First-principles data

[r²SCAN] Ir1 Ru1 Si1 (Pnma): reflectivity at 58.4 nm (TDDFT) = 28.9 %, reflectivity at 30.4 nm (TDDFT) = 1.72 %, absorption length at 58.4 nm (TDDFT) = 5.5 nm, absorption length at 30.4 nm (TDDFT) = 15.9 nm
[r²SCAN] Au3 Cl1 Rb4 (Im-3m): V/N = 34.1 A^3/atom
[r2SCAN+rVV10] Au1 Cs8 In5 Tl6 (R-3c): ΔHf = -0.28 eV/atom
[r²SCAN] S1 Tm1 (P63/mmc): mass density = 8.36 g/cm³, energy above the convex hull of competing phases = 25 meV/atom, density of states at the Fermi energy = 0.41 per eV per atom
[the Boltzmann equation for a metal (on r2SCAN's electron-phonon coupling, with PBEsol's spin-orbit correction)] La3Bi2Te3 (P4/nmm), spin-orbit: if heavy: resistivity due to phonon scattering at room temperature, calculated with the r2SCAN functional and any correction for spin-orbit interaction = 31.83 μΩ-cm, r2SCAN electron-phonon resistivity at room temperature in the lowest-resistivity direction, including any SOC correction = 21.23 μΩ-cm, resistivity anisotropy ρ_max/ρ_min (r2SCAN, with any spin-orbit correction) = 774.54, electron mean free path λ at room temperature (r2SCAN, with any SOC correction) = 11.9 nm, r2SCAN Drude scattering time τ of electrons at room temperature, including any SOC correction = 10.5 fs, r2SCAN square-wire resistivity ρ (w = 8 nm, T = 300 K, any SOC correction included) = 49.8 μΩ-cm
[r²SCAN] NaCa3Ni4H12 (Im-3m): V/N = 8.4 A^3/atom
[the Bethe-Salpeter equation (on r2SCAN's bands, from G0W0's gap)] KSbO2 (Pbcm), gap: G0W0: theoretical excitation energy of the lowest bright exciton (using the G0W0 quasiparticle gap) = 3.68 eV
[r²SCAN] Cu4 Si1 (P213), (111) surface plane: E_surf = 1.43 J/m2
[r²SCAN] Os1 Si7 (R-3), (12-32) surface plane: E_vac − EF = 4.71 eV
[r²SCAN] Ba2 Cu1 N1 Se1 (P4/mmm), (201) surface plane: valence band maximum below the vacuum level = 2.13 eV
[r²SCAN] Cl3 O3 Ta2 (Cmmm), gap: HSE06, wavelength: 605, thickness: 500: theoretical Kane energy parameter of the lowest vertical band-to-band transition = 0.00 eV
[perturbation theory (r2SCAN)] Ru2GeSi (P21), temperature: 600, bands: hse06, carriers: holes, doping: 19: electronic contribution to the dielectric constant as entered in AMSET = 37.7
[r²SCAN] Bi2 Mg3 (P42/nmc): maximum directional lattice thermal conductivity at room temperature from the Boltzmann transport equation with r2SCAN = 1.71 W/m·K
[r²SCAN] Ba2 Ga1 Li1 P2 Se1 (I-4m2): G = 28 GPa, Young's modulus of elasticity = 70 GPa
[r²SCAN] Fe5IrB2 (Amm2): mass density = 9.75 g/cm³, energy above the convex hull of competing phases = 38 meV/atom, cohesive energy (E_coh) = 5.55 eV/atom, density of states at the Fermi energy = 0.47 per eV per atom
[r2SCANh] Hg4 K3 Rb1 Sb4 Se2 Te10 (Pm): ΔHf = -0.52 eV/atom
[r²SCAN] Mg2 N11 Ti8 (P-1): net magnetization = 0.00 Bohr magnetons per atom
[r2SCAN+rVV10] In7 S7 Se2 (P-3m1): mass density = 4.79 g/cm³, energy above the convex hull of competing phases = 32 meV/atom, cohesive energy (E_coh) = 3.54 eV/atom
[HSE06, of the electrons alone, at long wavelengths] Gd8W9Mo3O48 (R3): n = 1.581, birefringence = 0.001
[r²SCAN] La1 O4 Pa1 (R-3m): compression modulus = 188 GPa
[r2SCAN+U] Cd1 In8 Mn3 O16 (P-4m2): V/N = 13.4 A^3/atom
[r²SCAN] Sc6CrS8 (I4/mmm) (remark: the magnetic order is undecided): maximum local magnetic moment = 3.34 μ_B, magnetization = 0.16 T, spin polarization ratio at the Fermi energy (absolute value) = 0.00 %, energy gain of the FM state over the most stable alternative spin configuration = 1 meV per magnetic atom
[r²SCAN] Li1 N4 Ti1 V1 Zn1 (I-4): mass density = 4.10 g/cm³, energy above the convex hull of competing phases = 57 meV/atom, cohesive energy (E_coh) = 4.97 eV/atom
[r²SCAN] ZnAl2SiN4 (I-42m), temperature: 300: maximum directional lattice thermal conductivity at room temperature from the Boltzmann transport equation with r2SCAN = 72.23 W/m·K, direction-averaged phonon thermal conductivity of the isotopically pure crystal at room temperature from the Boltzmann transport equation with r2SCAN = 74.15 W/m·K, four-phonon scattering rate of heat-carrying phonons normalized to their total rate at room temperature (Boltzmann equation, r2SCAN functional) = 2.4 %, thermal-conductivity-weighted median phonon mean free path at room temperature from r2SCAN BTE calculations = 346.9 nm, lattice thermal conductivity along the a axis at room temperature from the Boltzmann transport equation with r2SCAN = 69.58 W/m·K, phonon thermal conductivity along b at room temperature from r²SCAN Boltzmann transport calculations = 69.58 W/m·K